Calculated properties

TaPt<sub>2</sub> (No. 71) / r2SCAN / average DOS within approximately ±0.4 eV of the Fermi level 0.495 states/eV per atom
La<sub>6</sub>Rh<sub>2</sub>CoAu (No. 146) / vdW-DF-C09 / average DOS within approximately ±0.4 eV of the Fermi level 0.861 states/eV per atom